Relaxed structures from a DFT study of interstitial H near the interface of amorphous Al2O3 on monolayer MoS2

They can include metastable forms and reference structures, such as a clean host or a free molecule. Learned potentials proposed many of the starting structures, and made any amorphous part.

A periodic cell (Al60H9Mo16O94S32, charge +1), relaxed in r2SCAN+rVV10:
211
Lattice="12.6898 0 0 0 10.9897 0 0 0 19.6064" pbc="T T T"
S 3.735 1.611 1.536
S 6.904 1.61 1.54
S 10.074 1.608 1.544
S 5.319 4.353 1.535
S 8.488 4.356 1.533
S 11.67 4.359 1.528
S 0.564 7.108 1.516
S 3.745 7.096 1.524
S 6.905 7.102 1.539
S 10.065 7.114 1.532
S 2.158 9.848 1.543
S 5.325 9.851 1.538
S 8.487 9.851 1.541
S 0.535 1.615 1.611
S 2.143 4.353 1.553
S 11.629 9.848 1.557
Mo 2.155 0.696 3.099
Mo 5.318 0.693 3.097
Mo 8.486 0.691 3.099
Mo 11.649 0.683 3.116
Mo 3.735 3.44 3.101
Mo 6.906 3.442 3.098
Mo 0.557 3.461 3.122
Mo 10.08 3.452 3.092
Mo 2.151 6.195 3.083
Mo 5.32 6.18 3.095
Mo 8.491 6.184 3.092
Mo 11.665 6.199 3.074
Mo 0.547 8.931 3.085
Mo 3.747 8.921 3.089
Mo 6.908 8.936 3.099
Mo 10.066 8.936 3.11
S 10.075 1.622 4.648
S 11.659 4.395 4.633
S 0.561 7.105 4.641
S 10.08 7.099 4.648
S 2.145 9.827 4.617
S 0.558 1.611 4.666
S 3.735 1.605 4.651
S 6.902 1.611 4.66
S 2.154 4.38 4.658
S 5.32 4.352 4.659
S 8.494 4.356 4.657
S 3.735 7.097 4.651
S 6.905 7.1 4.654
S 5.319 9.849 4.654
S 11.662 9.84 4.665
S 8.484 9.853 4.668
H 1.962 10.757 6.586
H 8.383 6.983 6.79
H 8.785 1.536 6.931
H 3.165 2.338 7.328
O 11.306 3.54 7.329
O 2.203 2.682 7.381
O 2.212 0.002 7.492
O 9.295 1.54 7.745
O 11.656 6.568 7.726
O 8.551 6.919 7.743
O 10.552 9.164 7.714
O 12.264 0.695 7.811
O 4.697 2.112 7.777
O 0.742 8.933 7.858
Al 11.036 2.001 8.01
O 6.692 4.611 7.994
O 3.928 4.889 8.022
Al 12.043 4.866 8.095
O 1.081 5.362 8.056
Al 10.25 7.563 8.224
Al 12 9.918 8.225
Al 1.23 1.399 8.259
Al 0.771 7.177 8.275
O 2.729 7.621 8.297
Al 5.298 3.666 8.377
Al 2.319 4.168 8.365
Al 2.511 9.434 8.443
O 4.529 9.952 8.411
Al 7.135 6.128 8.613
O 5.641 7.203 8.579
Al 5.162 0.673 8.666
Al 3.989 6.495 8.748
O 6.826 1.118 9.121
O 0.414 2.821 9.282
Al 8.571 1.433 9.409
Al 5.513 8.795 9.359
O 2.229 1.166 9.704
O 10.608 1.961 9.754
H 10.469 4.827 9.848
O 11.439 4.806 9.887
O 10.128 7.224 9.94
O 0.275 7.328 9.989
O 12.05 9.967 10.033
O 2.704 3.879 10.056
O 5.295 3.484 10.182
O 2.155 9.706 10.219
O 9.292 10.983 10.183
O 7.609 6.197 10.326
O 6.866 9.365 10.264
O 4.81 0.653 10.456
O 3.726 6.22 10.507
Al 1.708 2.588 10.615
O 8.001 2.581 10.658
Al 11.804 2.94 10.715
Al 11.02 0.224 10.797
Al 6.185 1.969 10.844
Al 3.113 0.216 10.927
Al 11.57 6.631 10.932
O 4.616 8.625 10.871
Al 0.612 8.87 10.875
Al 4.035 4.52 11.104
Al 8.188 10.079 11.154
O 12.382 1.23 11.399
Al 8.912 7.14 11.355
Al 3.418 7.598 11.633
O 0.552 3.33 11.811
Al 6.833 5.606 11.795
Al 5.603 9.952 11.774
O 9.147 8.813 11.891
O 7.013 0.175 12.022
O 10.555 3.479 12.003
O 2.543 1.709 12.094
Al 8.822 3.109 12.093
O 10.207 6.187 12.119
O 1.752 8.006 12.145
O 12.581 5.728 12.244
O 11.972 8.292 12.207
O 5.305 5.006 12.324
O 3.897 10.417 12.394
O 10.571 10.776 12.522
O 5.833 2.297 12.619
O 2.889 4.381 12.605
O 7.687 4.306 12.69
O 7.725 6.785 12.765
Al 0.678 1.625 12.857
Al 1.016 4.466 13.103
Al 10.935 4.892 13.08
Al 10.56 9.085 13.102
O 8.793 1.781 13.212
Al 0.505 7.166 13.152
O 6.182 9.011 13.192
O 3.998 7.149 13.297
Al 7.044 1.238 13.627
Al 3.185 2.711 13.606
O 1.34 0.051 13.65
Al 10.293 1.031 13.712
Al 6.062 3.813 13.708
Al 3.086 10.817 13.842
Al 3.426 5.592 13.996
O 11.966 1.566 14.08
O 1.455 2.873 14.121
Al 8.095 5.702 14.122
O 1.597 5.897 14.115
Al 4.896 8.387 14.183
O 12.181 4.365 14.299
O 9.62 4.753 14.303
O 4.311 3.881 14.491
O 9.436 8.603 14.51
O 3.683 1.282 14.638
O 12.133 7.162 14.643
O 6.848 2.604 14.827
O 6.535 5.239 14.818
Al 7.467 9.129 14.776
O 11.686 9.725 14.795
O 6.936 10.891 14.813
O 3.625 9.493 14.896
Al 0.224 10.953 15.019
O 9.771 0.427 15.233
Al 12.571 2.833 15.389
O 6.009 8.237 15.515
Al 0.026 5.652 15.68
O 8.437 6.535 15.744
O 3.66 5.891 15.793
Al 10.066 7.152 15.804
Al 9.885 4.346 16.041
Al 12.539 8.376 15.961
O 1.135 9.631 16.084
Al 10.003 9.807 16.051
O 0.493 1.273 16.217
O 10.793 2.825 16.24
Al 4.387 4.339 16.275
Al 4.061 1.427 16.39
O 10.979 5.694 16.38
O 8.23 9.61 16.448
O 0.653 4.122 16.479
Al 2.855 9.524 16.482
Al 7.001 2.74 16.597
Al 7.065 5.491 16.613
O 0.957 7.002 16.622
Al 7.048 0.011 16.66
Al 9.842 1.401 16.701
O 3.325 2.997 16.799
O 8.316 4.114 16.79
O 10.908 8.373 16.755
O 5.713 1.305 16.874
O 5.883 4.074 17.059
Al 2.638 6.619 17.092
O 2.991 0.188 17.18
O 8.146 1.427 17.151
Al 5.552 8.073 17.208
O 3.619 8.151 17.308
O 10.573 10.983 17.482
Al 1.953 3.813 17.611
Al 1.344 0.781 17.654
O 6.296 6.64 17.69
O 5.934 9.784 17.704
H 11.335 10.819 18.072
O 2.658 5.271 18.162
H 5.415 10.226 18.385
O 1.499 2.35 18.537
O 0.349 10.757 18.618
H 0.645 10.064 19.209
H 1.022 2.335 19.389

A periodic cell (Al60H9Mo16O94S32, charge -1), relaxed in r2SCAN+rVV10:
211
Lattice="12.6898 0 0 0 10.9897 0 0 0 19.6064" pbc="T T T"
S 3.741 1.584 1.508
S 6.917 1.582 1.518
S 10.081 1.581 1.531
S 2.146 4.322 1.539
S 5.326 4.323 1.518
S 8.499 4.326 1.524
S 11.675 4.325 1.52
S 0.564 7.073 1.496
S 3.751 7.064 1.502
S 6.914 7.07 1.525
S 10.073 7.082 1.521
S 2.164 9.815 1.512
S 5.333 9.817 1.514
S 8.497 9.821 1.525
S 11.633 9.82 1.537
S 0.539 1.595 1.596
Mo 2.162 0.665 3.07
Mo 5.327 0.663 3.067
Mo 8.493 0.662 3.084
Mo 11.655 0.655 3.099
Mo 0.564 3.433 3.114
Mo 3.74 3.409 3.082
Mo 6.911 3.41 3.082
Mo 10.088 3.419 3.085
Mo 2.156 6.166 3.062
Mo 5.325 6.15 3.077
Mo 8.498 6.155 3.081
Mo 11.67 6.165 3.063
Mo 0.552 8.901 3.056
Mo 3.752 8.892 3.063
Mo 6.915 8.906 3.08
Mo 10.074 8.906 3.096
S 0.571 1.579 4.648
S 3.747 1.569 4.62
S 6.904 1.577 4.64
S 10.077 1.587 4.643
S 5.324 4.321 4.642
S 8.498 4.324 4.647
S 2.164 4.355 4.642
S 11.663 4.36 4.636
S 0.568 7.079 4.622
S 3.739 7.069 4.63
S 6.909 7.072 4.637
S 10.088 7.071 4.638
S 2.148 9.796 4.583
S 5.323 9.822 4.63
S 11.674 9.809 4.645
S 8.491 9.823 4.653
H 2.175 10.66 6.513
H 8.288 7.069 6.785
H 9.263 2.067 7.178
H 3.414 2.351 7.21
O 2.43 2.646 7.187
O 11.29 3.55 7.356
O 2.399 10.927 7.417
O 10.564 9.142 7.506
O 12.439 0.662 7.675
O 4.812 2.093 7.715
O 11.66 6.593 7.723
O 8.508 6.95 7.72
O 0.771 8.94 7.792
O 9.577 1.538 7.922
Al 1.424 1.377 8.049
O 6.678 4.599 8.008
O 3.877 4.85 8.047
O 1.109 5.431 7.961
Al 12.059 4.883 8.132
Al 11.995 9.914 8.09
Al 11.365 2.027 8.184
Al 10.245 7.585 8.162
Al 2.192 4.078 8.318
Al 0.764 7.202 8.316
O 2.761 7.636 8.268
Al 5.263 3.671 8.379
Al 2.505 9.404 8.44
O 4.67 9.952 8.399
Al 7.132 6.116 8.622
O 5.628 7.173 8.612
Al 5.263 0.668 8.651
O 0.662 2.938 8.825
Al 3.951 6.465 8.751
O 6.882 1.207 9.128
Al 5.549 8.782 9.387
Al 8.572 1.734 9.479
O 2.165 1.157 9.65
H 9.688 3.23 9.73
O 11.658 4.902 9.882
O 10.093 7.288 9.874
O 11.885 9.865 9.853
O 11.46 1.738 9.982
O 0.283 7.439 10.03
O 2.584 3.897 10.069
O 5.178 3.502 10.175
O 2.225 9.687 10.2
O 9.351 0.327 10.297
O 7.582 6.227 10.335
O 6.885 9.441 10.282
O 4.772 0.715 10.409
Al 1.519 2.586 10.458
O 3.633 6.257 10.511
Al 11.321 3.356 10.658
Al 11.556 6.525 10.736
Al 11.229 0.181 10.844
O 7.761 2.627 10.849
Al 3.077 0.249 10.909
Al 6.045 2.019 10.884
O 4.674 8.59 10.919
Al 0.527 9.142 10.975
Al 3.928 4.549 11.078
Al 8.219 10.266 11.101
Al 8.911 7.202 11.288
Al 3.339 7.663 11.619
O 0.242 0.139 11.653
O 0.302 3.039 11.721
Al 6.793 5.674 11.808
O 9.105 8.9 11.8
Al 5.639 9.913 11.814
O 6.968 0.195 12.087
O 2.535 1.694 12.078
O 10.208 6.266 12.059
Al 8.685 3.161 12.191
O 10.403 3.553 12.156
O 12.542 5.689 12.227
O 1.704 8.08 12.206
O 5.255 5.038 12.281
O 11.933 8.392 12.275
O 3.932 10.44 12.392
O 10.507 10.842 12.529
O 2.785 4.394 12.574
O 5.686 2.332 12.67
Al 0.757 1.38 12.816
O 7.607 4.392 12.803
O 7.715 6.851 12.755
Al 0.909 4.356 13.013
Al 10.466 9.122 13.019
Al 10.883 5.019 13.102
Al 0.406 7.195 13.092
O 8.72 1.842 13.325
O 3.924 7.153 13.311
O 6.169 8.997 13.264
Al 3.172 2.713 13.549
Al 10.252 1.071 13.729
Al 6.95 1.279 13.658
Al 5.978 3.886 13.706
O 1.489 0.067 13.929
Al 3.204 10.843 13.887
O 11.981 1.504 14.037
Al 3.28 5.615 13.996
O 1.423 2.849 14.06
O 1.471 5.852 14.127
Al 8.017 5.804 14.152
Al 4.868 8.339 14.221
O 12.111 4.33 14.265
O 9.595 4.951 14.345
O 4.231 3.96 14.459
O 9.405 8.669 14.475
O 3.766 1.344 14.646
O 12.023 7.144 14.64
Al 7.423 9.167 14.795
O 6.739 2.668 14.851
O 6.451 5.332 14.861
O 11.697 9.744 14.91
O 6.859 10.934 14.854
O 3.648 9.495 14.95
Al 0.218 10.971 15.099
O 9.758 0.422 15.241
Al 12.571 2.825 15.314
Al 0.036 5.643 15.611
O 5.981 8.241 15.563
Al 10.095 7.113 15.749
O 3.586 5.927 15.809
O 8.394 6.632 15.777
Al 9.877 4.367 16.038
Al 12.495 8.386 15.971
Al 9.988 9.794 16.033
O 10.746 2.826 16.18
Al 4.394 4.396 16.224
O 0.431 1.317 16.261
O 1.088 9.653 16.288
Al 4.06 1.488 16.403
O 0.649 4.115 16.422
O 10.993 5.673 16.414
Al 2.837 9.559 16.513
O 8.201 9.656 16.456
Al 6.97 2.796 16.61
Al 7.043 5.565 16.642
O 0.923 7.021 16.581
Al 7.023 0.055 16.681
Al 9.819 1.408 16.686
O 3.334 3.066 16.8
O 8.292 4.171 16.778
O 10.853 8.348 16.765
O 5.699 1.357 16.942
O 8.128 1.481 17.142
O 5.857 4.137 17.08
Al 2.584 6.652 17.114
O 2.982 0.243 17.176
Al 5.518 8.109 17.25
O 3.585 8.178 17.357
O 10.533 0.016 17.514
Al 1.928 3.846 17.582
Al 1.32 0.795 17.659
O 5.905 9.825 17.731
O 6.271 6.685 17.755
H 11.296 10.904 18.107
O 2.537 5.322 18.204
H 5.369 10.285 18.385
O 1.494 2.38 18.525
H 0.463 9.903 18.814
O 0.382 10.857 18.773
H 1.049 2.375 19.392

A periodic cell (Al60H9Mo16O94S32, charge -1), relaxed in r2SCAN+rVV10:
211
Lattice="12.6898 0 0 0 10.9897 0 0 0 19.6064" pbc="T T T"
S 3.552 1.729 1.53
S 6.714 1.731 1.524
S 9.886 1.73 1.524
S 5.126 4.471 1.529
S 8.296 4.477 1.519
S 11.485 4.474 1.52
S 0.379 7.22 1.504
S 3.554 7.211 1.524
S 6.712 7.221 1.531
S 9.879 7.231 1.518
S 1.984 9.959 1.538
S 5.136 9.965 1.53
S 8.299 9.969 1.525
S 11.447 9.969 1.532
S 0.35 1.744 1.596
S 1.949 4.467 1.556
Mo 1.966 0.814 3.086
Mo 5.134 0.811 3.086
Mo 8.297 0.812 3.079
Mo 11.463 0.804 3.094
Mo 0.364 3.577 3.124
Mo 3.546 3.556 3.098
Mo 6.716 3.56 3.088
Mo 9.889 3.574 3.076
Mo 1.961 6.308 3.081
Mo 5.131 6.297 3.091
Mo 8.302 6.304 3.078
Mo 11.477 6.314 3.062
Mo 0.359 9.049 3.064
Mo 3.561 9.037 3.088
Mo 6.722 9.054 3.089
Mo 9.882 9.058 3.091
S 3.551 1.716 4.641
S 6.717 1.728 4.647
S 9.883 1.746 4.622
S 8.305 4.476 4.645
S 11.459 4.512 4.635
S 0.368 7.225 4.629
S 6.72 7.219 4.646
S 9.895 7.221 4.631
S 1.947 9.946 4.597
S 5.135 9.97 4.649
S 11.475 9.963 4.646
S 0.369 1.724 4.66
S 1.964 4.49 4.663
S 5.133 4.467 4.655
S 3.546 7.211 4.651
S 8.303 9.975 4.652
H 1.905 10.611 6.625
H 8.312 6.979 6.752
H 9.159 1.293 6.909
H 3.236 2.306 7.319
O 2.262 2.611 7.348
O 11.47 3.394 7.272
O 2.294 10.884 7.468
O 10.599 9.069 7.599
O 9.609 0.977 7.698
O 11.649 6.503 7.652
O 8.511 6.878 7.694
O 12.405 0.613 7.818
O 4.713 2.024 7.784
O 0.762 8.866 7.85
O 6.554 4.606 7.925
Al 11.126 1.896 8.044
O 1.079 5.315 8.046
O 3.825 4.766 8.121
Al 12.017 4.808 8.081
Al 10.245 7.492 8.145
Al 1.351 1.312 8.245
Al 12.002 9.855 8.2
Al 0.774 7.107 8.285
O 2.738 7.553 8.317
Al 5.239 3.597 8.405
O 4.551 9.89 8.446
Al 2.171 4.008 8.514
Al 2.529 9.356 8.471
H 8.926 3.095 8.572
Al 7.116 6.057 8.586
O 5.615 7.138 8.592
Al 5.194 0.612 8.711
Al 3.963 6.39 8.771
O 6.844 1.106 9.135
O 0.622 2.818 9.229
Al 8.586 1.643 9.275
Al 5.526 8.725 9.381
O 2.382 1.085 9.685
O 10.98 1.91 9.836
O 11.602 4.807 9.823
O 10.115 7.189 9.857
O 0.239 7.301 9.991
O 11.998 9.89 9.991
O 9.361 0.196 10.199
O 5.293 3.409 10.206
O 2.691 3.758 10.197
O 6.884 9.376 10.236
O 2.168 9.627 10.242
O 7.605 6.169 10.291
O 4.875 0.532 10.525
O 3.723 6.165 10.541
Al 11.834 3.245 10.616
Al 1.683 2.389 10.674
Al 11.536 6.372 10.712
Al 11.195 0.305 10.778
O 7.956 2.519 10.783
Al 6.228 1.918 10.883
O 4.667 8.563 10.914
Al 0.565 8.849 10.892
Al 3.15 0.114 10.959
Al 8.233 10.191 11.02
Al 4.04 4.46 11.128
Al 8.939 7.14 11.267
O 0.149 0.892 11.407
Al 3.426 7.559 11.649
O 9.147 8.852 11.745
O 0.52 3.228 11.842
Al 6.873 5.582 11.774
Al 5.659 9.94 11.763
O 7.057 0.172 12.037
O 10.587 3.504 11.998
Al 8.864 3.103 12.103
O 10.251 6.221 12.07
O 1.757 7.926 12.143
O 2.635 1.65 12.167
O 12.584 5.695 12.247
O 5.349 4.976 12.314
O 12.043 8.421 12.313
O 3.926 10.327 12.448
O 10.649 10.824 12.505
O 5.832 2.28 12.666
O 7.736 4.318 12.726
O 2.898 4.391 12.663
O 7.77 6.792 12.714
Al 0.769 1.524 12.914
Al 10.496 9.1 12.922
Al 1.026 4.424 13.093
Al 10.972 4.919 13.057
Al 0.45 7.176 13.129
O 6.234 9.01 13.209
O 8.851 1.814 13.279
O 4.011 7.137 13.342
Al 7.092 1.252 13.632
Al 3.246 2.704 13.626
Al 10.349 1.032 13.728
Al 6.104 3.824 13.706
O 1.443 0.025 13.825
Al 3.179 10.827 13.899
Al 3.393 5.6 14.039
O 12.035 1.536 14.111
O 1.508 2.853 14.146
Al 8.142 5.731 14.089
O 1.559 5.88 14.165
Al 4.935 8.391 14.187
O 12.206 4.34 14.302
O 9.684 4.811 14.301
O 9.502 8.679 14.426
O 4.359 3.898 14.509
O 3.769 1.297 14.693
O 12.103 7.168 14.683
O 6.887 2.625 14.845
O 6.588 5.271 14.824
Al 7.518 9.149 14.754
O 6.967 10.911 14.825
O 3.693 9.5 14.968
O 11.767 9.778 15.025
Al 0.3 10.977 15.141
O 9.819 0.429 15.247
Al 12.637 2.841 15.388
O 6.058 8.242 15.519
Al 0.105 5.652 15.653
O 8.522 6.587 15.694
Al 10.203 7.118 15.725
O 3.669 5.879 15.84
Al 9.963 4.346 16.024
Al 12.574 8.402 16.026
Al 10.082 9.795 16.032
O 10.85 2.82 16.244
O 0.563 1.322 16.287
Al 4.476 4.349 16.264
O 1.198 9.654 16.298
Al 4.132 1.453 16.437
O 11.062 5.663 16.401
O 8.289 9.62 16.429
O 0.727 4.13 16.478
Al 7.068 2.767 16.604
Al 7.157 5.53 16.591
O 1.006 7.021 16.626
Al 2.938 9.541 16.555
Al 7.117 0.026 16.657
Al 9.897 1.4 16.701
O 8.39 4.145 16.778
O 10.914 8.33 16.79
O 5.784 1.326 16.918
O 3.411 3.032 16.851
O 5.961 4.109 17.074
Al 2.673 6.632 17.138
O 8.206 1.451 17.16
Al 5.63 8.084 17.213
O 3.073 0.216 17.25
O 3.692 8.147 17.362
O 10.597 0.007 17.529
Al 2.011 3.835 17.628
Al 1.411 0.787 17.706
O 6.4 6.664 17.697
O 6.004 9.795 17.717
H 11.379 10.895 18.101
O 2.642 5.308 18.237
H 5.475 10.245 18.385
O 1.567 2.374 18.576
O 0.394 10.87 18.768
H 0.519 9.933 18.922
H 1.031 2.387 19.391

A periodic cell (Al60H9Mo16O94S32, charge -1), relaxed in r2SCAN+rVV10:
211
Lattice="12.6898 0 0 0 10.9897 0 0 0 19.6064" pbc="T T T"
S 3.636 1.586 1.492
S 6.806 1.585 1.496
S 9.973 1.586 1.505
S 2.035 4.328 1.519
S 5.217 4.328 1.493
S 8.389 4.33 1.496
S 11.569 4.329 1.496
S 0.461 7.076 1.472
S 3.643 7.071 1.485
S 6.805 7.076 1.499
S 9.967 7.087 1.492
S 2.065 9.819 1.498
S 5.224 9.822 1.498
S 8.387 9.828 1.498
S 11.532 9.829 1.506
S 0.433 1.603 1.573
Mo 2.05 6.169 3.043
Mo 11.564 6.17 3.037
Mo 0.446 8.906 3.031
Mo 2.052 0.671 3.052
Mo 5.219 0.668 3.052
Mo 8.385 0.668 3.059
Mo 11.548 0.662 3.075
Mo 0.454 3.437 3.095
Mo 3.633 3.414 3.059
Mo 6.802 3.415 3.058
Mo 9.978 3.424 3.058
Mo 5.219 6.154 3.055
Mo 8.39 6.16 3.053
Mo 3.647 8.895 3.051
Mo 6.809 8.911 3.059
Mo 9.969 8.914 3.065
S 0.459 1.583 4.632
S 3.638 1.577 4.604
S 6.799 1.584 4.618
S 9.968 1.593 4.62
S 5.217 4.325 4.619
S 8.39 4.33 4.619
S 2.056 4.355 4.624
S 11.552 4.367 4.608
S 0.461 7.084 4.597
S 3.634 7.07 4.613
S 6.804 7.075 4.614
S 9.982 7.078 4.606
S 2.036 9.801 4.562
S 5.219 9.827 4.614
S 8.386 9.829 4.626
S 11.566 9.816 4.618
H 1.996 10.59 6.524
H 8.334 7.017 6.712
H 3.293 2.317 7.246
H 9.26 2.259 7.236
O 2.317 2.614 7.263
O 11.345 3.548 7.342
O 2.344 10.884 7.38
O 11.677 6.603 7.624
O 10.569 9.165 7.594
O 4.757 2.017 7.75
O 8.523 6.904 7.656
O 12.392 0.647 7.807
O 0.772 8.918 7.798
O 6.634 4.544 7.918
O 9.573 1.711 7.963
O 1.094 5.343 7.991
Al 1.41 1.292 8.135
O 3.853 4.768 8.084
Al 12.023 4.922 8.087
Al 10.253 7.567 8.109
Al 0.815 7.16 8.214
O 2.748 7.576 8.229
Al 12.014 9.897 8.179
Al 11.43 2.11 8.305
Al 5.255 3.593 8.376
Al 2.179 4.012 8.42
Al 2.558 9.379 8.427
O 4.578 9.888 8.415
Al 7.107 6.063 8.516
O 5.608 7.129 8.545
Al 5.194 0.604 8.695
Al 3.946 6.402 8.729
O 0.538 2.741 9.03
O 6.856 1.087 9.128
Al 8.57 1.424 9.416
Al 5.552 8.72 9.359
O 2.361 1.1 9.618
O 11.615 4.9 9.831
O 10.142 7.239 9.822
O 0.311 7.326 9.923
O 12.033 9.914 9.963
O 10.982 1.994 10.076
O 2.587 3.73 10.117
O 9.401 0.073 10.188
O 5.265 3.396 10.172
O 7.588 6.142 10.21
O 6.924 9.353 10.198
O 2.191 9.647 10.184
O 4.863 0.549 10.497
O 3.659 6.17 10.483
Al 1.526 2.352 10.598
O 8.052 2.578 10.663
Al 11.594 6.508 10.703
Al 11.624 3.461 10.834
Al 3.115 0.166 10.936
Al 11.252 0.261 10.871
Al 6.226 1.935 10.879
O 4.683 8.565 10.881
Al 0.592 8.867 10.851
Al 3.957 4.441 11.073
Al 8.252 10.11 11.084
Al 8.884 7.117 11.151
O 0.238 0.857 11.395
Al 3.431 7.571 11.613
Al 6.823 5.569 11.715
H 10.087 6.04 11.69
O 9.156 8.759 11.726
O 0.43 3.264 11.789
Al 5.619 9.971 11.756
O 7.054 0.183 11.989
O 2.588 1.671 12.121
Al 8.831 3.139 12.138
O 10.458 3.789 12.1
O 1.763 7.974 12.092
O 5.277 5.007 12.246
O 11.982 8.312 12.169
O 12.405 5.775 12.263
O 3.879 10.351 12.407
O 10.667 10.705 12.52
O 5.859 2.3 12.638
O 2.869 4.345 12.587
O 7.636 4.292 12.62
O 7.767 6.766 12.597
Al 0.759 1.527 12.927
Al 10.413 8.865 13.033
Al 0.942 4.425 13.09
Al 0.495 7.212 13.104
O 8.845 1.747 13.185
O 6.177 9.072 13.211
Al 10.828 5.197 13.285
O 4.006 7.155 13.293
Al 7.078 1.302 13.648
Al 3.205 2.736 13.58
Al 10.305 0.918 13.735
Al 6.112 3.892 13.693
O 1.404 0.044 13.841
O 10.233 6.906 13.794
Al 3.142 10.84 13.873
Al 3.407 5.594 13.967
O 1.602 5.836 14.049
O 11.972 1.563 14.074
O 1.45 2.872 14.104
Al 8.194 5.892 14.098
Al 4.897 8.401 14.184
O 12.163 4.42 14.315
O 9.472 4.599 14.352
O 9.205 9.122 14.398
O 4.335 3.94 14.471
O 3.746 1.325 14.634
O 12.505 7.33 14.72
O 6.902 2.697 14.832
O 6.596 5.361 14.752
Al 7.433 9.304 14.8
O 6.85 0.03 14.868
O 3.615 9.496 14.932
O 11.683 9.827 15.011
Al 0.217 0.031 15.124
O 9.766 0.549 15.316
Al 12.55 2.898 15.399
O 6.004 8.326 15.53
Al 10.134 7.099 15.608
Al 0.13 5.739 15.684
O 8.44 6.671 15.746
O 3.626 5.943 15.784
Al 9.938 9.854 16.018
Al 9.89 4.367 16.063
Al 12.537 8.468 16.059
O 0.495 1.365 16.266
O 10.832 2.88 16.338
Al 4.391 4.408 16.251
O 11.042 5.704 16.297
O 1.133 9.733 16.342
Al 4.097 1.491 16.384
O 0.709 4.177 16.47
Al 2.885 9.563 16.532
O 8.171 9.743 16.542
Al 7.036 2.868 16.605
Al 7.099 5.623 16.571
Al 7.042 0.141 16.718
O 10.807 8.343 16.67
Al 9.857 1.466 16.782
O 3.352 3.049 16.776
O 0.985 7.046 16.8
O 5.731 1.44 16.928
O 8.331 4.236 16.863
O 5.898 4.202 17.013
O 3.05 0.248 17.193
O 8.153 1.554 17.213
Al 2.677 6.659 17.153
Al 5.588 8.173 17.226
O 3.657 8.197 17.366
O 10.534 0.041 17.585
Al 1.991 3.842 17.605
Al 1.372 0.782 17.651
O 6.327 6.736 17.703
O 5.884 9.899 17.737
H 11.319 10.926 18.145
O 2.736 5.275 18.19
H 5.278 10.341 18.34
O 1.55 2.371 18.54
H 0.5 9.924 18.828
O 0.425 10.88 18.796
H 1.028 2.373 19.36
